Cr incorporated on the Cu sublattice in delafossite CuLaO2 (1 in 8) was studied in HSE06, where its cell length a equals 3.830 Å, its unit-cell edge length c equals 17.18 Å, its average bond length at the dopant site (2 nearest neighbors) equals 1.933 Å and its relative change in volume per atom equals 0.606 %.

Within TM, a neutral Se vacancy in a sheet of BSe (36-atom cell) is found to have an ionisation energy of 4.53 eV.

Within HSE06, a slab model of the (100) surface of AlGa3Ba (about 11 Å thick) is found to have a WF of 3.55 eV.

Bi2Ir (C2/m) was studied in PBEsol (remark: without LO-TO splitting), where its highest-frequency Γ mode without LO–TO splitting equals 161 cm⁻¹.

Within PBEsol, Sb incorporated on the Se sublattice (3-fold site) in a sheet of ZrSe3 (8.33% Sb) (remark: doubtful: the cells may differ in a second way, such as a distortion that only some of them made, so their differences needn't come from the stated change) is found to have a WF of 5.21 eV.

The (100) facet of CuPdSc (Cmcm) (6.4 Å film) was studied in r2SCAN+D3(BJ)-ATM, where its calculated E_gap equals 0.00 eV.

Within PBEsol, a slab model of the (001) surface of Co4Fe3 (about 10 Å thick ({100} on the underlying cubic axes), with Mn for the outermost Co) is found to have a total magnetic moment per atom of 2.72 Bohr magnetons per atom.

A slab model of the (100) surface of Al4CoRu3 (about 8 Å thick ({110} on the underlying cubic axes), with Cu for the outermost Al) was studied in r2SCAN (remark: doubtful), where its WF equals 4.75 eV.

Within PBEsol, a slab model of the (010) surface of AlGa2Ru3 (about 13 Å thick ({110} on the underlying cubic axes), with Ge for the outermost Ga) is found to have a WF of 4.78 eV.

Al substituting for Zn (site 3 of 5) in Ba2AgZn7 (P-4m2) (1 in 28) was studied in r2SCAN, where its cell length a equals 4.539 Å, its unit-cell edge length c equals 10.81 Å, its average bond length at the dopant site (4 nearest neighbors) equals 2.629 Å and its relative change in volume per atom equals 0.138 %.

A neutral B vacancy in V2WB6 (P6/mmm) (27-atom cell) was studied in PBEsol, where its DOS within ~0.4 eV of E_F equals 0.388 states/eV per atom.

Within HSE06, a neutral Sb-on-As antisite (site 3 of 4) in AlGa2As2Sb (Pm) (24-atom cell, from the pure elements) (remark: doubtful: it includes the strain energy of another functional's geometry) is found to have a formation energy of 0.59 eV.

In5Ti2 (P4/mbm) was studied in PET-OMat-S (machine-learned potential), where its formation enthalpy equals -0.15 eV atom⁻¹.

Within r2SCAN, a neutral vacancy on the N sublattice in Hf3N (P6322) (24-atom cell) is found to have a DOS within ~0.4 eV of E_F of 0.543 states/eV per atom.

Within PBEsol, Cd incorporated on the Gd sublattice in M'-type TaGdO4 (1 in 4) is found to have a total magnetic moment per cell of 20 μB and a largest local spin magnetic moment μ_spin of 6.780 μB.

Within r2SCAN, Ga3AlN2As2 (Cm) is found to have a calculated E_gap of 0.00 eV.

Within HSE06, the (311) facet of auricupride (Cu3Au) (4.5 Å film) is found to have a DOS within ~0.2 eV of E_F of 0.275 states/eV per atom.

Within PBEsol, the (010) surface of CaZnAs (C2/m) (4.2 Å film) is found to have a surface energy σ of 0.74 J/m2.

The (001) facet of MgCa2O3 (Immm) (4.9 Å film) was studied in HSEsol, where its ionisation energy equals 3.80 eV.

The (11-20) facet of AlAgSe2 (R-3m) (5.6 Å film) was studied in r2SCAN, where its conduction band minimum below the vacuum level equals 4.27 eV.

Within optPBE-vdW, Pb incorporated on the Li sublattice in MnLiO2 (Fddd) (1 in 8) is found to have a total magnetic moment per cell of 1 μB and a largest local spin magnetic moment μ_spin of 4.354 μB.

A neutral Pt-on-Rh antisite in Rh2PtIn (P4/mmm) (32-atom cell, from the pure elements) was studied in HSE06 (remark: doubtful: it includes the strain energy of another functional's geometry), where its formation energy equals -0.25 eV.

Re incorporated on the Ni sublattice in fluorite-type NiSi2 (1 in 8) was studied in HSE06, where its DOS within ~0.4 eV of E_F equals 0.195 states/eV per atom.

Within MACE-MPA-0 (machine-learned potential), Au3Ag5 (Pmm2) is found to have a volume per atom of 18.0 Å³/atom.

Within HSE06, Ti incorporated on the Ta sublattice in Pd2Ta (Immm) (1 in 9) is found to have a DOS within ~0.4 eV of E_F of 0.467 states/eV per atom.

The (110) facet of Lu2Ge2O7 (C2/m) (5.4 Å film) was studied in MACE-MPA-0+D3(BJ) (machine-learned potential), where its surface energy σ equals 1.31 J/m2.

Within HSE06, the (010) facet of WYN3 (Ama2) (7.2 Å film) is found to have an ionisation energy of 5.32 eV.

Mo incorporated on the Sn sublattice in černýite (SnCdCu2S4) (1 in 5) was studied in mBJ, where its total magnetic moment per cell equals 2 μB and its largest local spin magnetic moment μ_spin equals 1.524 μB.

Within r2SCAN, Ni3PdTiZr2As4 (Pm) is found to have a cell length a of 6.406 Å, a b-axis length of 3.795 Å and a unit-cell edge length c of 7.300 Å.

Within rVV10, ordered HfS0.75SeTe0.25 (P3m1) is found to have a DOS within ~0.4 eV of E_F of 0.213 states/eV per atom, an arithmetic mean of the Voigt and Reuss shear moduli of 22.52 GPa, a Hill-averaged Young's modulus of 55.86 GPa, an elastic constant C11 of 111.7 GPa, an elastic constant C12 of 23.07 GPa and an elastic constant C13 of 11.95 GPa.

Bi incorporated on the Mo sublattice (site 2 of 6) in Mo6Nb2CN7 (P3m1) (16.7% Bi) was studied in r2SCAN (remark: doubtful), where its DOS within ~0.4 eV of E_F equals 0.342 states/eV per atom.

Within PBEsol, AuSc3O (I4/mcm) is found to have a DOS within ~0.4 eV of E_F of 0.487 states/eV per atom.